TcH3C2O2Cl2 (space group P-1, no. 2) / r2SCAN+rVV10 / density-of-states mass of conduction electrons: 18 m_0 / effective density of states in the conduction band at 300 K: 1.9e+21 cm⁻³ / energy offset of the next same-spin conduction band: 0.00 eV / effective mass of a hole (m*h): 6.6 m_0 / mh* (DOS): 7.4 m_0 / valence-band effective DOS at 300 K: 5e+20 cm⁻³